Relaxed structures from a DFT study of gaseous InCl2(hmds); name: (bis(trimethylsilyl)amido)dichloroindium

They can include metastable forms and fragments. An ion may have rearranged or come apart. Learned potentials proposed many of the starting structures.

The neutral form of InCl2(hmds) (6 C, 2 Cl, 18 H, 1 In, 1 N and 2 Si atoms, singlet), relaxed in ωB97X-D3(BJ):
30
pbc="F F F"
In -0.739 1.097 2.129
Cl -1.106 -0.091 4.073
Cl -1.105 3.368 2.306
C -3 0.365 0.211
Si -1.403 0.061 -0.741
C -1.255 1.337 -2.097
C -1.398 -1.652 -1.486
N -0.148 0.223 0.427
Si 1.514 -0.224 0.42
C 1.739 -2.056 0.712
C 2.325 0.261 -1.192
C 2.28 0.72 1.859
H -3.119 -0.349 1.045
H -3.887 0.258 -0.431
H -3.046 1.395 0.612
H -1.264 2.355 -1.674
H -0.314 1.214 -2.655
H -2.087 1.259 -2.816
H -1.513 -2.425 -0.71
H -2.214 -1.773 -2.216
H -0.45 -1.843 -2.015
H 1.271 -2.644 -0.092
H 2.806 -2.33 0.755
H 1.271 -2.356 1.663
H 1.855 -0.267 -2.037
H 2.231 1.343 -1.375
H 3.395 0.002 -1.193
H 3.363 0.538 1.939
H 2.145 1.81 1.749
H 1.854 0.403 2.83

The cation of InCl2(hmds) (6 C, 2 Cl, 18 H, 1 In, 1 N and 2 Si atoms, charge +1, doublet), relaxed in ωB97X-D3(BJ):
30
pbc="F F F"
In -0.747 1.161 2.161
Cl -1.086 -0.297 3.858
Cl -0.902 3.406 1.915
C -2.989 0.235 0.276
Si -1.475 0.023 -0.795
C -1.219 1.465 -1.941
C -1.361 -1.642 -1.596
N -0.133 0.196 0.384
Si 1.609 -0.239 0.409
C 1.597 -2.045 0.843
C 2.342 0.165 -1.242
C 2.272 0.82 1.798
H -3.039 -0.512 1.087
H -3.908 0.111 -0.318
H -3.062 1.254 0.703
H -1.182 2.42 -1.395
H -0.298 1.355 -2.532
H -2.071 1.506 -2.64
H -1.448 -2.454 -0.858
H -2.184 -1.756 -2.319
H -0.415 -1.763 -2.146
H 1.158 -2.653 0.039
H 2.64 -2.374 0.989
H 1.049 -2.238 1.778
H 1.867 -0.413 -2.049
H 2.251 1.237 -1.475
H 3.415 -0.087 -1.237
H 3.361 0.689 1.905
H 2.106 1.896 1.619
H 1.851 0.534 2.781

The anion of InCl2(hmds) (6 C, 2 Cl, 18 H, 1 In, 1 N and 2 Si atoms, charge -1, doublet), relaxed in ωB97X-D3(BJ):
30
pbc="F F F"
In -1.063 0.3 2.584
Cl 0.673 -0.98 3.748
Cl -3.079 -1.064 2.821
C -1.093 -2.52 0.007
Si -1.209 -0.726 -0.535
C -0.469 -0.662 -2.276
C -3.014 -0.255 -0.752
N -0.416 0.321 0.56
Si 1.15 0.969 0.362
C 1.312 2.064 -1.17
C 1.614 2.087 1.805
C 2.476 -0.362 0.253
H -0.036 -2.827 0.073
H -1.606 -3.189 -0.706
H -1.548 -2.66 1
H -0.616 0.324 -2.745
H -0.986 -1.412 -2.9
H 0.607 -0.896 -2.293
H -3.092 0.772 -1.148
H -3.514 -0.937 -1.46
H -3.552 -0.301 0.207
H 2.273 2.606 -1.139
H 1.28 1.491 -2.108
H 0.501 2.81 -1.198
H 2.601 2.54 1.608
H 0.885 2.904 1.932
H 1.682 1.531 2.752
H 3.483 0.076 0.14
H 2.456 -0.963 1.177
H 2.301 -1.04 -0.598

The neutral form of InCl(hmds) (6 C, 1 Cl, 18 H, 1 In, 1 N and 2 Si atoms, doublet), relaxed in ωB97X-D3(BJ):
29
pbc="F F F"
In -2.071 -1.671 -0.707
Cl -4.101 -1.11 0.374
C 2.244 -1.683 -0.247
Si 0.734 -1.194 0.745
C 1.255 -0.034 2.118
C -0.018 -2.748 1.494
N -0.478 -0.472 -0.238
Si -0.598 1.137 -0.841
C 1.04 1.713 -1.541
C -1.166 2.326 0.485
C -1.893 1.114 -2.206
H 2.711 -0.801 -0.712
H 3 -2.172 0.388
H 1.973 -2.382 -1.055
H 0.395 0.247 2.747
H 2.013 -0.508 2.763
H 1.695 0.891 1.713
H -0.933 -2.519 2.066
H 0.686 -3.236 2.188
H -0.265 -3.5 0.723
H 1.384 1.048 -2.348
H 0.957 2.734 -1.949
H 1.82 1.73 -0.762
H -0.44 2.381 1.311
H -1.297 3.342 0.079
H -2.13 1.996 0.904
H -1.621 0.42 -3.019
H -2.891 0.837 -1.819
H -2.005 2.114 -2.654

The cation of InCl(hmds) (6 C, 1 Cl, 18 H, 1 In, 1 N and 2 Si atoms, charge +1, singlet), relaxed in ωB97X-D3(BJ):
29
pbc="F F F"
In -1.941 -1.36 -0.418
Cl -3.735 -2.612 -0.786
C 2.366 -1.383 0.072
Si 0.76 -1.108 0.957
C 0.978 -0.182 2.549
C -0.134 -2.748 1.251
N -0.384 -0.272 -0.089
Si -0.51 1.283 -0.908
C 0.866 1.481 -2.135
C -0.558 2.663 0.329
C -2.177 1.108 -1.783
H 2.857 -0.424 -0.157
H 3.059 -1.965 0.7
H 2.225 -1.927 -0.875
H 0.018 -0.012 3.06
H 1.636 -0.74 3.234
H 1.446 0.799 2.371
H -1.1 -2.631 1.783
H 0.458 -3.413 1.902
H -0.286 -3.335 0.323
H 0.897 0.651 -2.857
H 0.748 2.42 -2.699
H 1.842 1.525 -1.626
H 0.389 2.723 0.888
H -0.703 3.631 -0.176
H -1.374 2.533 1.057
H -2.194 0.289 -2.53
H -3.028 0.992 -1.081
H -2.421 2.014 -2.361

The anion of InCl(hmds) (6 C, 1 Cl, 18 H, 1 In, 1 N and 2 Si atoms, charge -1, singlet), relaxed in ωB97X-D3(BJ):
29
pbc="F F F"
In -2.351 -1.993 -0.33
Cl -2.11 -1.964 -2.895
C 2.33 -0.605 0.135
Si 0.663 -1.054 0.906
C 0.703 -0.368 2.669
C 0.671 -2.935 1.09
N -0.67 -0.537 0.008
Si -0.793 0.974 -0.751
C -2.595 1.379 -1.136
C 0.154 1.098 -2.373
C -0.171 2.394 0.342
H 2.46 0.486 0.05
H 3.163 -1 0.743
H 2.41 -1.032 -0.878
H -0.224 -0.642 3.202
H 1.559 -0.766 3.241
H 0.774 0.731 2.666
H -0.215 -3.293 1.639
H 1.568 -3.267 1.642
H 0.677 -3.427 0.103
H -3.214 1.346 -0.222
H -2.683 2.389 -1.57
H -3.007 0.662 -1.865
H -0.196 0.304 -3.05
H -0.005 2.077 -2.86
H 1.237 0.966 -2.215
H -0.732 2.431 1.291
H 0.898 2.285 0.588
H -0.301 3.363 -0.171
